Computed values

With r2SCAN+rVV10, we obtain for the band of the umbrella of SiH3 bonded to C (mixed with the antisymmetric deformation of SiH3 bonded to C; one mode per cell) at the reacting site after the step SiH4(g) → SiH3* + H* (at the two atoms of one dimer (bare Si and bare C)) on Si(001)-2×1 surface without adsorbates (in-plane cell area of 2.4 nm²) (remark: the structure has an imaginary mode, so may not be a minimum; the product may have lower forms) a vibrational frequency in the harmonic approximation of 946 cm⁻¹ and a harmonic wavenumber with deuterium substituted for hydrogen of 690 cm⁻¹.

Calculations on the band of the bend of CH bonded to two C and Hf (the 6th highest in wavenumber of 6 such; 3 modes per cell) at the reacting site after the step O-H* + O-Hf(C5H5)(NMe2)2* → (O)2Hf(C5H5)(NMe2)* + HNMe2 (earlier: HfCp(NMe2)3 binds at O-H and loses NMe2 as HNMe2) on amorphous SiO2 with 4.1 OH per nm² (1.5 nm² cell) with PBEsol (remark: such values missed their lab check in r2SCAN+rVV10; one small patch, and a learned potential made the glass; the product may have lower forms) yield an intensity-weighted centroid of the harmonic frequencies of 805 cm⁻¹.